Calculated properties

Within DFT-r2SCAN, the In knock-on in ordered In₀.₅Ga₀.₅As (CuAu-ordered ZB, knock-on atom with 4 As neighbours, 144-atom box at 0 K, recoil direction [-0.52 -0.3 1], 24° off the nearest bond, undeflected path passing 1.1 Å from the As atom 2.4 Å ahead, single 17.2 eV recoil run) (remark: not checked against measurements) is found to have an excess potential energy ΔE_pot over the pristine lattice at the trajectory's highest-energy snapshot of 13.95 eV.
Within RPBE, Ni_Al at the Σ5 (310)[001] STGB in L1₂ Al₃Sc (one impurity atom per 1.06 nm²) (remark: not checked against measurements) is found to have a minimum segregation energy over all sites, relative to a substitutional site in bulk Al₃Sc (negative if bound) of -0.98 eV.
A defect pair of a Be-for-Al substitution and a Be-for-Al substitution in wurtzite aluminium nitride in #186 (ground-state configuration in each charge state) was studied in DFT-HSE06 (remark: the pair may not be bound; not checked against measurements), where its relaxation volume for q = -2, EF at the VBM equals -7.3 Å^3, its trace of the relaxation volume tensor for q = -2, EF at the CBM equals -21.3 Å^3, its dΔE_f/dε for (001) in-plane biaxial strain (positive in tension), q = -2, εF = 0 at the VBM equals -75 meV/%, its strain derivative of the defect formation energy for uniaxial stress along [100] (tensile strain positive), charge state -2, EF at the VBM, minimum over defect orientations equals -32 meV/% and its strain coefficient of the formation energy (tension positive) for uniaxial loading along [100] with free lateral relaxation, most positive over orientations, charge -2, Fermi level at EV equals -24 meV/%.
Within DFT-HSE06, a Ta-for-Al substitution in sapphire (aluminum(III) oxide) (total magnetic moment 3 μB for q = -1 and 2 μB for q = -2) (remark: from an extrapolated curve; such values missed their lab check) is found to have a reorganization energy in charge state -2, from the optimized geometry of charge state -1 of 2.79 eV.
Within binary-encounter-Bethe (BEB) theory on G0W0 levels//ωB97X-D3(BJ), gaseous Hf(vinyl)Cl3 (name: trichloro(vinyl)hafnium) (remark: not checked against measurements) is found to have an electron-impact total ionization cross section (TICS) at 12 eV of 0.283 Å², an electron-impact total ionization cross section (TICS) at 15 eV of 2.77 Å², an electron-impact total ionization cross section (TICS) at 20 eV of 7.57 Å², an electron-impact total ionization cross section (TICS) at 30 eV of 13.8 Å², an electron-impact total ionization cross section (TICS) at 50 eV of 18.5 Å² and an electron-impact total ionization cross section (TICS) at 70 eV of 19.3 Å².
Within HSE06 on r2SCAN geometries, an O atom (bonded to 1 In and 3 Zn; 3.76 Å from the defect) at an O vacancy holding one H (charge -1; as H on metal; the missing O was bonded to 2 In and 2 Zn; nearest metals Zn at 1.9 Å, In at 1.9 Å, Zn at 2.4 Å, In at 2.6 Å and Zn at 3.0 Å) in amorphous In-Zn oxide (In:Zn = 1:2) (remark: such values missed their lab check; a learned potential made the glass; it may ionize in a larger cell; metals trap two of the electrons, and in HSE06 such forms are almost never as stable as charge +1) is found to have a ¹⁷O QCC (C_Q) of -0.88 MHz.
The reaction Ca-O + H2 → Ca-H + H-O of one molecule with one Ca-O bond in CaMgSi₂O₆ glass (lowest of all such bonds tested) was studied in PBE0-D3(BJ) on r2SCAN+rVV10 geometries (remark: the same calculation in r2SCAN+rVV10 missed its lab check on reaction energies; a learned potential made the glass; the search is unsure in glasses with a metal), where its ΔrE relative to the infinitely separated molecule and glass, negative if exoergic equals 0.67 eV.
Within rev-vdW-DF2, the band of the antisymmetric Mo-N stretch of N bonded to C and three Mo (the lower in wavenumber of 2 such; one mode per cell) at the reacting site after the step NMe2* → NMe* + CH3* (earlier: NMe2 is adsorbed alone) on bare Mo(110) (1.1 nm² cell) (remark: not checked against measurements; the product may have lower forms) is found to have a per-cell infrared absorption intensity for light polarized normal to the surface of 0.0 km/mol.
gaseous AcOMe (name: methyl acetate) was studied in binary-encounter-Bethe (BEB) theory on G0W0 levels//ωB97X-D3(BJ) (remark: this method missed its lab check), where its maximum total EI cross section equals 10.8 Å².
B diffusion along the (202̄1)[12̄10] symmetric tilt grain boundary in hcp Ru was studied in DFT-r2SCAN (remark: this method missed its lab check), where its [12̄10] diffusion activation energy, migration plus any defect formation equals 0.98 eV, its [101̄4̄] diffusion activation energy, migration plus any defect formation equals 3.32 eV, its minimum activation energy over directions, referenced to bulk diffusion equals -0.78 eV and its activation energy of the triple product sδD_gb minus that of bulk diffusion (easiest direction) equals -2.34 eV.
diffusive transport of indium along the Σ3[11̄0](111) symmetric tilt GB in copper (fcc) was studied in RPBE (remark: the same calculation in r2SCAN missed its lab check), where its substitutional In energy relative to the most stable In site there equals 0.00 eV and its energy of substitutional In paired with an Cu-site vacancy, relative to the lowest-energy In state there equals 0.74 eV.
Within RPBE-D3//r2SCAN+rVV10, CoCp(CO)2 adsorbed on fluorinated bixbyite Y2O3(111), with 3.1 bridging F per nm² (molecular adsorbate, areal density 0.52 nm⁻²) (remark: not checked against measurements) is found to have an adsorbate binding energy Eb (more negative = stronger binding) of -0.53 eV.
Solute Be atoms in RuSi (ruthenium monosilicide) in #221 (rich limits from the elemental reference phases or the onset of spontaneous vacancy formation, neglecting secondary compound phases) was studied in RPBE on r2SCAN geometries (remark: not checked against measurements), where its activation energy for interstitial diffusion at equilibrium under Ru-rich conditions, referenced to the most stable site equals 5.30 eV and its activation energy for interstitial diffusion at equilibrium under Si-rich conditions, referenced to the most stable site equals 4.83 eV.
Sc- and W-codoped o-Hf₀.₅Zr₀.₅O₂ (Pca2₁), Sc at 12.5% and W at 6.25% of the cation sublattice (0 GPa, Hf₁₃Zr₁₃Sc₄W₂O₆₄ quasirandom supercell, single configuration) was studied in r2SCAN+rVV10, where its ⟨Z*⟩ of Sc equals 4.07 e, its ⟨Z*⟩ of Hf equals 5.28 e, its ⟨Z*⟩ of Zr equals 5.34 e, its ⟨Z*⟩ of W equals 6.66 e and its ⟨Z*⟩ of O equals -2.62 e.
A surface Hf atom (bonded to 6 O, and to N of the adsorbate; 0.9 Å below the adsorbate-free surface's top heavy atom) beside the adsorbed product of the step O-H* + Ta(NtBu)(NEt2)3 → O-Ta(NtBu)(NEt2)2* + HNEt2 on surface-hydroxylated m-HfO₂(001) (7.6 OH_br/nm²) (at a coverage of 0.95/nm²) was studied in PBEsol ΔSCF on r2SCAN+rVV10 geometries (remark: its lab check passed, but had no case like this; the product may have lower forms; less sure for a transition metal in a compound), where its Hf 4f7/2 BE shift from the substrate signal equals -0.07 eV.
gaseous tBuOH (name: tert-butanol) was studied in G0W0@ωB97X-D3(BJ)//ωB97X-D3(BJ), where its ionization energy of occupied level 7, counted from the highest, degenerate levels grouped equals 14.2 eV, its ionization energy of occupied level 8, counted from the highest, degenerate levels grouped equals 14.7 eV, its ionization energy of occupied level 9, counted from the highest, degenerate levels grouped equals 15.7 eV, its ionization energy of occupied level 10, counted from the highest, degenerate levels grouped equals 16.8 eV and its ionization energy of occupied level 11, counted from the highest, degenerate levels grouped equals 19.2 eV.
Within DFT-r2SCAN, an O interstitial defect in sphalerite zinc telluride (most stable configuration on the diffusion path) (remark: not checked against measurements) is found to have a relaxation volume for q = -2, EF at the VBM of 10.2 Å^3 and a trace of the relaxation volume tensor for q = -2, EF at the CBM of -22.1 Å^3.
one Cr adatom at the A step of Au(111), the step with a square microfacet was studied in transition-state theory on RPBE with r2SCAN+rVV10's prefactor (remark: the same calculation in r2SCAN+rVV10 missed its lab check on barriers), where its terrace diffusion hop rate per path at 25 °C equals 2.9e+10 s⁻¹.
Within DFT-r2SCAN, As on Ga's site near the interface of Al2O3 on cation-terminated In0.5Ga0.5As(001) (6.5 Å into the In0.5Ga0.5As from interface 1, the upper cation-terminated (001) face of In0.5Ga0.5As against Al2O3, at a site bonded to 4 As) (remark: one site in one model; the same calculation in HSE06 missed its lab check) is found to have an effective correlation energy U_eff at charge state 0 of 0.99 eV.
a Si vacancy with added 2 H near the interface of HfO2/SiO2 on Si0.75Ge0.25(001) strained to Si (3.1 Å beneath interface 1 in Si₀.₇₅Ge₀.₂₅, upper (001) Si₀.₇₅Ge₀.₂₅–SiO₂ interface) was studied in HISS (remark: one site in one model; the defect moves or rebonds away from this site; not checked against measurements), where its −ΔE for the capture of 2 free H atoms, with q = -2 before and after capture equals 5.61 eV and its binding energy relative to 2 atomic H (positive if bound), EF = E_VBM + Eg of Si₀.₇₅Ge₀.₂₅ equals 5.95 eV.
The adsorbed product of the step MgCp2 → Mg(C5H5)* + C5H5* on unpassivated germanium (100) in the p(2×2) tilted-dimer structure (at a coverage of 0.78/nm²) was studied in r2SCAN on r2SCAN+rVV10 geometries (remark: the product may have lower forms), where its adsorbate-induced vacuum level shift relative to the adsorbate-free surface equals -0.26 eV.
the fifth transition state in the aqueous cleavage of the Si-N bond of SiF3-NHSiH3 (a cluster model of silicon nitride) by acid hydrolysis with H3O⁺ (2 further explicit waters, etchant at 1 mol/L, associative path; at this point: Si-N breaks and 2 H transfers) was studied in ωB97M-V/SMD//B3LYP-D4, where its Wiberg bond index of the Si–N bond to the leaving group equals 0.06, its intrinsic atomic orbital partial charge on the central silicon atom equals 2.13 e and its IAO atomic charge on the departing N atom equals -1.02 e.
Within optB88-vdW, Sb₂Te₃ (diantimony tritelluride) in #166 (tetradymite structure, shear on the (0001) plane in the [11̄00] direction, all other stress components relaxed) is found to have a shear force per unit deformed area at 7% shear strain of 0.52 GPa.
wurtzite AlN with Ca on 16.7% of the cation sites and Ti on 16.7% of the cation sites ((0001) film at 0% biaxial strain, one quasi-random Al32Ca8Ti8N48 cell, lowest unconstrained path found for polarization reversal in 48 formula units) was studied in HSE06 on r2SCAN+rVV10 geometries, where its calculated band gap Eg (at the transition state) equals 2.7 eV.